Q: What does r²SCAN+rVV10 give for Cs3KOBr2 [Immm]?
A: The distance to the next valence band is 0.49 eV.

Task: estimate the r²SCAN result for defect chalcopyrite ZnGa2Se4 [I-4].
Answer: distance to the next valence band 0.00 eV

Task: estimate the r²SCAN result for Ti2NiRuSb2 [I-42d].
Answer: distance to the next valence band 0.07 eV

Task: estimate the r²SCAN+rVV10 result for C10H8CdN2O2S2 [P2_1/c].
Answer: distance to the next valence band 0.00 eV